Relaxed structures from a DFT study of interstitial O near the interface of SiO2 on 4H-SiC(1-100)

They can include metastable forms and reference structures, such as a clean host or a free molecule. Learned potentials proposed many of the starting structures, and made any amorphous part.

A periodic cell (C80H4O70Si112), relaxed in r2SCAN:
266
Lattice="12.3112 0 0 0 10.0772 0 -0.1149 0.7693 25.09" pbc="T T T"
Si 7.626 5.165 0.184
Si 4.526 5.281 0.174
C 7.763 7.069 0.185
C 1.492 7.175 0.232
C 4.594 7.193 0.151
H 3.019 10.04 0.213
Si 10.761 5.143 0.348
Si 1.485 5.291 0.318
C 10.753 7.035 0.367
Si 6.154 7.777 1.035
Si 6.085 2.71 1.145
Si 3.029 2.788 1.135
C 9.159 4.536 1.113
C 6.073 4.586 1.054
Si 3.05 7.765 1.135
C 9.208 9.663 1.081
Si 0.01 2.663 1.172
Si 9.187 2.687 1.193
C -0.001 4.542 1.183
C 3.038 4.679 1.19
Si 9.219 7.767 1.168
Si 12.291 7.763 1.18
C 3.033 9.631 1.231
C 12.27 9.643 1.199
C 6.105 9.662 1.178
Si 7.668 0.196 2.022
C 4.549 2.106 2.019
C 7.632 2.091 2.04
C 10.748 2.083 2.047
Si 1.504 0.198 2.075
Si 4.565 0.206 2.069
Si 10.728 0.187 2.053
C 1.54 2.092 2.056
C 6.147 7.124 2.842
Si 6.111 5.226 2.874
Si 9.184 5.216 2.9
C 3.053 7.141 2.922
C 9.21 7.117 2.926
C 12.292 7.108 2.942
Si 12.288 5.208 2.951
Si 3.047 5.255 2.953
Si 1.518 2.714 3.83
Si 4.571 2.718 3.808
Si 7.653 2.708 3.811
Si 10.742 2.706 3.818
C 1.514 4.602 3.848
C 4.588 4.607 3.809
C 7.647 4.598 3.79
C 10.729 4.595 3.808
Si 7.667 7.744 3.792
Si 10.747 7.738 3.823
Si 1.514 7.751 3.831
Si 4.603 7.755 3.785
C 1.501 9.638 3.844
C 4.588 9.642 3.83
C 7.673 9.633 3.802
C 10.734 9.627 3.825
Si 3.045 0.189 4.721
Si 6.133 0.192 4.697
Si 9.202 0.186 4.709
Si 12.273 0.189 4.719
C 3.047 2.086 4.713
C 6.118 2.085 4.686
C 9.2 2.084 4.702
C 12.278 2.087 4.707
Si 1.506 5.231 5.621
Si 4.589 5.232 5.587
Si 7.66 5.231 5.576
Si 10.736 5.229 5.59
C 1.512 7.124 5.612
C 4.598 7.127 5.573
C 7.668 7.125 5.575
C 10.746 7.121 5.599
Si 3.043 2.71 6.48
Si 6.127 2.708 6.457
Si 9.207 2.71 6.483
Si 12.272 2.711 6.483
C 3.053 4.6 6.499
C 6.123 4.596 6.462
C 9.203 4.599 6.476
C 12.266 4.601 6.497
Si 3.059 7.746 6.487
Si 6.136 7.749 6.468
Si 9.206 7.748 6.48
Si 12.277 7.747 6.5
C 3.045 9.634 6.492
C 6.136 9.637 6.473
C 9.211 9.637 6.488
C 12.274 9.635 6.495
C 4.591 2.082 7.33
C 1.493 2.084 7.361
C 7.665 2.084 7.351
C 10.746 2.092 7.394
Si 1.501 10.266 7.379
Si 4.593 10.264 7.356
Si 7.673 10.267 7.367
Si 10.746 10.27 7.392
Si 6.123 5.228 8.233
C 6.145 7.121 8.24
Si 3.054 5.226 8.286
Si 9.207 5.232 8.259
Si 12.26 5.23 8.282
C 3.061 7.121 8.273
C 9.21 7.126 8.261
C 12.272 7.123 8.287
Si 1.485 2.701 9.132
Si 4.595 2.708 9.084
Si 7.664 2.711 9.122
C 7.656 4.599 9.097
Si 4.623 7.735 9.144
Si 7.676 7.752 9.149
C 4.598 9.619 9.123
C 7.681 9.637 9.142
Si 10.749 2.717 9.186
C 1.488 4.592 9.153
C 4.609 4.597 9.169
C 10.726 4.609 9.21
Si 1.512 7.746 9.156
Si 10.729 7.752 9.183
C 1.499 9.633 9.158
C 10.754 9.641 9.174
C 3.052 2.051 9.917
C 6.111 2.073 9.962
C 9.195 2.083 10.024
Si 3.06 10.23 10.01
Si 6.13 10.267 9.997
Si 9.216 10.277 10.049
C -0.018 2.101 10.112
Si -0.026 10.274 10.088
Si 7.647 5.238 10.846
Si 1.483 5.238 10.922
C 1.518 7.129 10.935
C 4.665 7.116 10.931
C 7.681 7.136 10.936
Si 4.648 5.222 10.984
Si 10.718 5.26 11.02
C 10.711 7.154 10.993
Si 3.036 2.701 11.617
Si 6.068 2.679 11.717
C 3.034 4.59 11.749
Si 9.209 2.688 11.797
C 9.122 4.564 11.776
Si 3.11 7.7 11.779
Si -0.031 7.766 11.813
Si 6.175 7.803 11.833
C 3.075 9.571 11.796
C 6.139 9.677 11.765
C 9.221 9.696 11.84
Si -0.016 2.756 11.932
C 6.208 4.552 11.86
C -0.046 4.652 11.932
Si 9.175 7.819 11.877
C -0.02 9.629 11.887
C 4.516 2.092 12.595
C 7.604 2.118 12.635
C 1.611 2.049 12.655
C 10.733 2.089 12.721
Si 1.569 10.221 12.696
Si 4.592 10.278 12.656
Si 7.649 10.329 12.678
Si 10.761 10.293 12.797
O 8.699 4.946 13.149
O 3.281 6.93 13.236
O 12.236 7.107 13.316
Si 7.156 4.45 13.526
Si 2.99 5.337 13.457
O 6.383 7.494 13.463
O 8.974 7.563 13.51
Si 0.079 5.509 13.62
H 10.663 2.481 13.746
O 7.309 2.837 13.889
O 2.122 2.524 13.955
Si 3.767 2.775 14.131
H 4.628 9.819 14.06
O 1.562 5.25 14.199
O 1.732 9.707 14.226
O 7.61 9.719 14.193
O 4.006 4.404 14.329
Si 7.656 8.089 14.341
O 10.823 9.827 14.369
O 11.379 5.09 14.805
O 6.655 5.125 14.87
O 4.202 2.077 15.495
Si 1.764 8.994 15.675
O 2.794 7.733 15.768
O 7.65 7.809 15.934
Si 11.188 9.408 15.898
O 0.237 8.517 15.965
Si 11.334 4.685 16.372
Si 6.117 5.162 16.391
O 11.019 3.098 16.458
O 5.086 6.414 16.458
O 9.956 8.667 16.603
O 11.514 0.615 16.806
Si 4.001 7.528 16.848
O 2.283 10.097 16.759
Si 4.199 2.84 16.925
O 5.49 3.784 16.962
O 2.958 3.865 17.093
O 0.452 4.933 17.136
O 10.127 5.461 17.094
O 4.631 9.033 17.101
Si 8.505 8.351 17.243
O 7.426 5.266 17.283
Si 11.699 2.036 17.474
O 0.941 2.424 17.708
Si 3.59 10.151 17.731
Si 1.534 3.928 17.835
O 4.171 1.576 17.944
Si 8.805 5.537 18.027
O 7.779 9.644 17.956
O 3.299 7.099 18.249
O 8.675 7.147 18.354
O 11.039 2.153 18.936
O 8.91 4.372 19.168
O 3.191 9.593 19.203
O 1.807 4.332 19.375
Si 8.031 10.217 19.49
Si 3.348 8.018 19.587
O 9.604 9.806 19.606
O 7.897 1.798 19.762
O 4.812 7.797 20.225
Si 8.564 3.248 20.324
O 11.722 8.158 20.271
Si 11.285 2.154 20.539
O 2.089 7.591 20.478
O 7.031 9.329 20.463
Si 10.697 9.36 20.707
Si 1.204 4.337 20.874
O 0.204 3.076 21.026
Si 0.603 7.343 21.049
O 11.553 10.707 21.033
O 9.908 2.783 21.11
O 0.385 5.733 21.063
Si 6.13 8.109 21.105
O 6.932 6.706 21.292
O 7.766 4.179 21.428
O 2.438 4.144 21.945
O 9.729 8.896 21.899
Si 7.801 5.637 22.17
O 9.264 6.373 22.349
O 0.55 7.927 22.548
O 5.556 8.487 22.569
O 8.283 1.041 23.044
Si 9.411 7.849 23.05
O 2.924 8.781 23.035
Si 2.744 4.508 23.491
Si 1.408 8.75 23.624
Si 4.421 8.917 23.61
O 7.306 5.448 23.718
O 0.92 10.316 23.713
O 4.095 5.421 23.753
O 4.663 10.545 23.806
O 10.691 0.918 23.873
O 1.461 5.426 23.906
O 8.029 8.177 23.877
H 10.721 5.49 24.031
O 10.669 8.13 24.043
O 7.311 10.634 24.047
Si 9.201 1.215 24.445
Si 5.881 1.15 24.609
Si 12.133 1.062 24.582
O 2.869 3.267 24.576
O 5.878 2.761 24.734
O 0.021 2.684 24.783
O 9.054 2.81 24.781

A periodic cell (C80H4O70Si112), relaxed in r2SCAN:
266
Lattice="12.3112 0 0 0 10.0772 0 -0.1149 0.7693 25.09" pbc="T T T"
Si 7.589 5.08 0.152
Si 4.511 5.276 0.174
C 7.771 6.991 0.198
C 1.436 7.182 0.213
C 4.616 7.189 0.169
H 3.02 10.028 0.166
Si 10.692 5.098 0.266
Si 1.45 5.29 0.289
C 10.581 7.003 0.255
Si 12.265 2.659 1.144
Si 3 2.79 1.107
C 9.126 4.524 1.125
C 6.046 4.569 1.07
C 12.254 4.554 1.146
Si 3.026 7.767 1.122
Si 6.065 2.687 1.151
Si 9.158 2.683 1.238
C 3.005 4.684 1.181
Si 6.108 7.796 1.15
Si 12.233 7.787 1.161
C 3.016 9.633 1.191
C 12.194 9.649 1.174
C 6.15 9.66 1.175
C 9.165 9.664 1.188
Si 9.177 7.817 1.305
Si 1.471 0.202 2.031
Si 4.558 0.209 2.029
C 1.498 2.097 2.02
C 4.518 2.103 2.01
Si 7.634 0.203 2.111
Si 10.705 0.2 2.105
C 7.607 2.087 2.083
C 10.722 2.085 2.077
Si 6.084 5.214 2.887
Si 9.155 5.206 2.912
Si 12.247 5.205 2.928
Si 3.016 5.255 2.942
C 3.023 7.145 2.913
C 6.118 7.117 2.9
C 12.237 7.11 2.913
C 9.175 7.11 2.984
Si 1.486 2.715 3.811
Si 4.541 2.715 3.803
Si 7.627 2.711 3.841
Si 10.72 2.71 3.84
C 1.478 4.606 3.83
C 4.556 4.606 3.808
C 7.622 4.6 3.806
C 10.702 4.598 3.813
Si 1.482 7.756 3.812
Si 4.562 7.759 3.805
C 1.471 9.643 3.812
C 4.568 9.646 3.809
Si 7.629 7.746 3.856
Si 10.729 7.745 3.859
C 7.645 9.63 3.861
C 10.713 9.629 3.857
Si 3.019 0.192 4.702
Si 6.096 0.195 4.72
Si 9.182 0.191 4.748
Si 12.259 0.194 4.729
C 3.014 2.088 4.7
C 6.085 2.087 4.696
C 9.179 2.087 4.723
C 12.259 2.09 4.712
Si 1.481 5.232 5.612
Si 4.564 5.231 5.589
Si 7.639 5.23 5.597
Si 10.717 5.23 5.6
C 1.485 7.128 5.596
C 4.572 7.129 5.582
C 7.647 7.122 5.612
C 10.729 7.121 5.617
Si 3.018 2.712 6.477
Si 6.101 2.711 6.468
Si 9.19 2.712 6.502
Si 12.257 2.714 6.491
C 3.027 4.603 6.493
C 6.099 4.598 6.468
C 9.186 4.601 6.486
C 12.249 4.603 6.497
Si 3.033 7.749 6.488
Si 6.109 7.752 6.489
Si 9.191 7.75 6.507
Si 12.264 7.75 6.51
C 3.024 9.638 6.479
C 6.11 9.639 6.487
C 9.196 9.638 6.511
C 12.263 9.638 6.499
C 4.565 2.085 7.331
C 1.476 2.087 7.364
C 7.644 2.087 7.357
C 10.733 2.095 7.401
Si 1.488 10.27 7.384
Si 4.567 10.267 7.362
Si 7.653 10.271 7.382
Si 10.736 10.274 7.407
Si 6.107 5.23 8.242
Si 3.037 5.229 8.287
Si 9.196 5.234 8.272
Si 12.249 5.233 8.288
C 3.045 7.124 8.271
C 6.129 7.123 8.251
C 9.201 7.128 8.275
C 12.263 7.126 8.29
Si 1.474 2.706 9.14
Si 4.577 2.711 9.09
Si 7.65 2.714 9.131
C 7.643 4.602 9.1
C 4.583 9.623 9.125
C 7.67 9.64 9.149
Si 10.741 2.721 9.197
C 1.476 4.596 9.154
C 4.593 4.601 9.17
C 10.717 4.612 9.214
Si 4.607 7.739 9.152
Si 1.502 7.751 9.162
Si 7.663 7.755 9.16
Si 10.723 7.756 9.193
C 1.491 9.637 9.159
C 10.75 9.645 9.182
C 3.038 2.055 9.923
C 6.097 2.077 9.962
C 9.185 2.086 10.024
Si 3.05 10.235 10.019
Si 6.118 10.27 10.003
C -0.025 2.106 10.12
Si -0.027 10.28 10.099
Si 9.209 10.281 10.056
Si 1.478 5.243 10.928
Si 7.64 5.241 10.852
C 1.514 7.134 10.936
C 4.658 7.119 10.935
C 7.677 7.14 10.937
Si 4.641 5.226 10.991
Si 10.716 5.265 11.027
C 10.712 7.158 10.994
Si 3.031 2.707 11.627
Si 6.062 2.682 11.72
Si 9.206 2.69 11.801
C 3.028 4.596 11.751
C 9.119 4.567 11.774
Si 3.106 7.706 11.784
Si -0.03 7.775 11.818
Si 6.172 7.807 11.84
C 3.074 9.576 11.795
C 6.136 9.68 11.765
C 9.224 9.701 11.842
Si -0.017 2.763 11.947
C 6.203 4.556 11.862
C -0.049 4.659 11.935
Si 9.176 7.824 11.874
C -0.01 9.636 11.893
C 4.513 2.095 12.592
C 7.6 2.119 12.632
C 1.613 2.055 12.671
C 10.729 2.094 12.725
Si 1.581 10.225 12.716
Si 4.592 10.282 12.66
Si 7.649 10.33 12.68
Si 10.771 10.298 12.804
O 8.699 4.944 13.145
O 3.274 6.937 13.237
O 12.24 7.117 13.316
Si 7.157 4.452 13.534
Si 2.99 5.344 13.465
O 6.391 7.494 13.461
O 8.984 7.559 13.497
Si 0.078 5.52 13.626
H 10.655 2.481 13.752
O 7.304 2.836 13.884
O 2.135 2.534 13.966
Si 3.783 2.782 14.139
H 4.634 9.821 14.061
O 1.561 5.253 14.2
O 1.802 9.721 14.238
O 7.617 9.714 14.188
O 4.018 4.412 14.319
Si 7.67 8.083 14.339
O 10.88 9.832 14.366
O 11.372 5.11 14.8
O 6.675 5.13 14.875
O 4.269 2.079 15.479
Si 1.862 9.009 15.698
O 2.882 7.744 15.793
O 7.703 7.794 15.92
Si 11.264 9.374 15.885
O 0.334 8.529 15.955
O 11.072 3.068 16.376
Si 11.361 4.665 16.36
Si 6.17 5.173 16.412
O 5.16 6.432 16.468
O 10.078 8.515 16.515
O 11.501 0.576 16.831
O 2.371 10.109 16.782
Si 4.254 2.838 16.917
Si 4.088 7.55 16.888
O 2.986 3.837 17.026
O 5.529 3.798 16.968
O 0.49 4.905 17.1
O 10.175 5.416 17.128
O 4.72 9.058 17.1
Si 8.618 8.341 17.191
O 7.496 5.248 17.276
Si 11.72 2.025 17.434
O 0.965 2.397 17.675
Si 1.575 3.898 17.79
O 8.053 9.736 17.802
Si 3.681 10.155 17.768
O 4.237 1.594 17.947
Si 8.851 5.547 18.053
O 3.417 7.128 18.297
O 8.734 7.164 18.334
O 11.04 2.222 18.879
O 8.945 4.434 19.236
O 3.301 9.6 19.235
O 1.888 4.311 19.318
Si 8.08 10.235 19.392
O 7.998 1.824 19.667
Si 3.569 8.035 19.654
O 9.625 9.76 19.724
O 6.822 9.455 20.043
O 12.051 8.289 20.056
Si 8.612 3.231 20.313
O 5.008 7.831 20.259
Si 11.334 2.201 20.477
O 2.326 7.594 20.587
Si 10.918 9.363 20.604
Si 1.259 4.383 20.802
O 11.689 0.688 20.922
O 0.483 5.803 20.949
O 0.226 3.156 20.966
Si 0.779 7.404 20.966
O 9.96 2.769 21.103
Si 6.435 8.152 21.135
O 6.82 6.481 21.184
O 7.782 4.04 21.48
O 2.46 4.168 21.914
O 7.93 8.593 21.857
O 10.4 8.655 21.923
Si 7.725 5.545 22.12
O 9.156 6.33 22.391
O 0.633 7.906 22.511
O 5.556 8.331 22.578
Si 9.151 7.95 22.664
O 2.941 8.97 23.157
Si 2.735 4.516 23.46
Si 1.395 8.792 23.595
Si 4.503 8.917 23.582
O 7.235 5.386 23.707
O 0.739 10.301 23.678
O 4.077 5.426 23.762
O 4.923 10.507 23.763
O 7.615 0.899 23.868
O 10.462 0.883 23.869
O 1.439 5.416 23.888
H 10.66 5.426 23.958
O 7.996 8.287 24.132
O 10.237 8.251 24.116
Si 11.952 1.048 24.532
Si 6.14 1.118 24.551
Si 9.042 1.204 24.584
O 2.838 3.271 24.554
O 5.936 2.725 24.766
O 12.187 2.664 24.757
O 9.053 2.82 24.828

A periodic cell (C80H4O70Si112), relaxed in r2SCAN:
266
Lattice="12.3112 0 0 0 10.0772 0 -0.1149 0.7693 25.09" pbc="T T T"
C 4.63 7.189 0.115
Si 7.637 5.149 0.197
Si 4.542 5.281 0.162
C 1.485 7.184 0.249
H 3.047 10.033 0.167
Si 1.487 5.297 0.312
C 7.798 7.061 0.274
Si 10.755 5.147 0.365
C 10.752 7.038 0.395
Si 6.159 7.78 1.05
Si 6.103 2.689 1.134
Si 3.034 2.788 1.12
C 9.163 4.546 1.146
C 6.085 4.578 1.055
Si 3.072 7.767 1.104
C 6.175 9.658 1.149
Si 9.194 2.704 1.246
Si 12.301 2.659 1.17
C -0.004 4.542 1.178
C 3.045 4.682 1.181
Si 9.25 7.778 1.243
Si 12.295 7.77 1.196
C 3.051 9.636 1.192
C 12.237 9.649 1.204
C 9.203 9.665 1.195
Si 1.509 0.201 2.042
Si 4.599 0.208 2.017
C 1.536 2.094 2.034
C 4.559 2.106 2.004
Si 7.666 0.195 2.094
Si 10.733 0.198 2.114
C 7.638 2.09 2.074
C 10.752 2.09 2.088
Si 6.115 5.222 2.878
Si 9.188 5.217 2.931
Si 3.054 5.258 2.944
C 3.063 7.146 2.907
C 6.152 7.123 2.852
Si 12.29 5.209 2.955
C 9.215 7.115 2.972
C 12.289 7.11 2.952
Si 1.52 2.714 3.82
Si 4.576 2.715 3.799
Si 7.654 2.711 3.835
Si 10.748 2.711 3.848
C 1.519 4.604 3.842
C 4.591 4.606 3.806
C 7.649 4.6 3.808
C 10.735 4.598 3.826
Si 7.663 7.743 3.82
Si 1.524 7.754 3.823
Si 4.606 7.759 3.782
C 1.507 9.642 3.823
C 4.601 9.647 3.802
Si 10.758 7.74 3.855
C 7.67 9.63 3.851
C 10.742 9.628 3.866
Si -0.023 0.192 4.729
Si 3.054 0.191 4.7
Si 6.126 0.193 4.712
Si 9.206 0.189 4.742
C -0.022 2.089 4.717
C 3.05 2.087 4.702
C 6.116 2.087 4.696
C 9.203 2.086 4.724
Si 1.51 5.233 5.619
Si 4.591 5.233 5.585
Si 7.661 5.232 5.593
Si 10.741 5.231 5.606
C 1.516 7.128 5.608
C 4.601 7.13 5.572
C 7.669 7.124 5.595
C 10.75 7.122 5.622
Si 3.046 2.711 6.476
Si 6.125 2.71 6.465
Si 9.21 2.712 6.499
Si 12.28 2.713 6.491
C 3.055 4.602 6.497
C 6.122 4.598 6.469
C 9.206 4.601 6.488
C 12.273 4.603 6.503
Si -0.025 7.749 6.509
Si 3.062 7.748 6.485
Si 9.209 7.75 6.498
Si 6.134 7.751 6.478
C -0.027 9.637 6.503
C 3.05 9.637 6.481
C 6.132 9.638 6.484
C 9.213 9.638 6.51
C 4.59 2.083 7.333
C 1.5 2.086 7.364
C 7.664 2.086 7.36
C 10.752 2.095 7.402
Si 1.51 10.268 7.381
Si 4.59 10.266 7.36
Si 7.671 10.269 7.379
Si 10.753 10.272 7.402
Si 6.122 5.23 8.24
C 6.144 7.122 8.247
Si 3.055 5.228 8.286
Si 9.208 5.234 8.271
Si 12.263 5.232 8.289
C -0.036 7.125 8.294
C 3.062 7.123 8.272
C 9.211 7.127 8.274
Si 1.488 2.704 9.134
Si 4.594 2.71 9.087
Si 7.663 2.713 9.13
C 7.656 4.601 9.104
Si 4.622 7.737 9.147
C 4.596 9.622 9.127
Si 10.751 2.72 9.194
C 1.49 4.594 9.156
C 4.608 4.599 9.172
C 10.728 4.611 9.217
Si 1.515 7.749 9.16
Si 7.675 7.754 9.158
Si 10.732 7.755 9.191
C 1.502 9.636 9.161
C 7.68 9.639 9.151
C 10.756 9.644 9.181
C 3.053 2.052 9.919
C 6.11 2.075 9.966
C 9.196 2.085 10.029
Si 3.061 10.232 10.016
Si 6.128 10.268 10.003
C -0.015 2.104 10.114
Si -0.023 10.277 10.091
Si 9.216 10.279 10.055
Si 1.484 5.241 10.925
Si 7.646 5.24 10.853
C 1.518 7.132 10.937
C 4.664 7.118 10.932
C 7.68 7.138 10.942
Si 4.647 5.225 10.987
Si 10.718 5.264 11.027
C 10.712 7.157 11
Si 3.036 2.705 11.616
Si 6.067 2.68 11.72
C 3.034 4.591 11.749
Si 9.209 2.691 11.803
C 9.12 4.567 11.783
Si 3.111 7.701 11.78
Si -0.029 7.771 11.817
Si 6.172 7.805 11.836
C 3.072 9.573 11.802
C 6.137 9.679 11.769
C 9.22 9.699 11.846
Si -0.016 2.762 11.934
C 6.206 4.554 11.864
C -0.046 4.657 11.935
Si 9.175 7.822 11.882
C -0.021 9.633 11.888
C 4.514 2.092 12.594
C 7.603 2.119 12.639
C 1.61 2.058 12.65
C 10.734 2.094 12.724
Si 1.565 10.232 12.694
Si 4.59 10.279 12.661
Si 7.647 10.33 12.684
Si 10.76 10.298 12.801
O 8.695 4.946 13.156
O 3.287 6.923 13.229
O 12.242 7.113 13.32
Si 7.151 4.451 13.531
Si 2.99 5.335 13.458
O 6.379 7.492 13.464
O 8.972 7.563 13.514
Si 0.08 5.515 13.624
H 10.666 2.484 13.749
O 7.305 2.838 13.892
O 2.12 2.53 13.951
Si 3.765 2.774 14.129
H 4.626 9.822 14.065
O 1.562 5.251 14.202
O 7.606 9.716 14.197
O 1.708 9.751 14.231
O 4.005 4.401 14.329
Si 7.651 8.085 14.343
O 10.818 9.838 14.375
O 11.374 5.103 14.807
O 6.643 5.125 14.872
O 4.205 2.063 15.484
O 2.79 7.752 15.681
Si 1.754 9.006 15.663
O 7.64 7.795 15.933
Si 11.18 9.4 15.899
O 0.232 8.517 15.956
O 11.031 3.075 16.418
Si 11.326 4.669 16.366
Si 6.093 5.159 16.39
O 5.047 6.396 16.449
O 9.954 8.633 16.587
O 11.488 0.593 16.837
Si 3.958 7.522 16.797
O 2.269 10.084 16.772
Si 4.195 2.823 16.916
O 5.48 3.774 16.959
O 2.945 3.841 17.066
O 0.439 4.916 17.137
O 10.107 5.412 17.103
O 4.612 9.015 17.059
Si 8.505 8.329 17.238
O 7.402 5.27 17.282
Si 11.69 2.029 17.465
O 0.931 2.41 17.714
Si 3.594 10.133 17.725
Si 1.532 3.914 17.825
O 4.171 1.561 17.933
O 7.797 9.63 17.947
Si 8.782 5.516 18.029
O 3.146 7.117 18.147
O 8.681 7.129 18.352
O 11.016 2.192 18.92
O 8.864 4.356 19.178
O 3.236 9.57 19.202
O 1.832 4.325 19.358
Si 3.413 7.974 19.507
Si 8.034 10.172 19.493
O 9.622 9.775 19.6
O 7.902 1.756 19.792
O 4.975 7.674 19.809
Si 8.549 3.223 20.332
O 11.799 8.199 20.316
O 7.042 9.263 20.444
Si 11.285 2.194 20.519
O 2.219 7.586 20.524
Si 10.743 9.393 20.695
Si 1.228 4.357 20.855
O 11.575 0.673 21.007
O 0.194 3.125 21.006
O 0.438 5.77 21.035
Si 6.075 8.021 20.981
O 9.905 2.787 21.113
Si 0.708 7.371 21.058
O 6.81 6.57 21.206
O 7.768 4.138 21.465
O 2.448 4.146 21.936
O 9.764 8.984 21.922
Si 7.724 5.623 22.147
O 4.949 8.352 22.109
O 9.155 6.46 22.309
O 0.646 7.909 22.572
Si 9.436 7.885 23.002
O 6.808 8.377 23.172
O 2.897 9.104 23.252
Si 2.749 4.506 23.484
Si 4.486 8.932 23.535
O 7.329 5.459 23.726
Si 1.382 8.819 23.67
O 0.706 10.311 23.682
O 5.018 10.484 23.674
O 4.107 5.404 23.751
O 7.671 0.918 23.864
O 10.483 0.881 23.897
O 1.466 5.426 23.903
H 10.677 5.524 24.034
O 8.053 8.322 23.995
O 10.616 8.132 24.067
Si 6.182 1.109 24.532
Si 11.965 1.056 24.579
Si 9.075 1.229 24.617
O 2.855 3.261 24.565
O 5.964 2.72 24.746
O -0.105 2.673 24.777
O 9.093 2.849 24.83
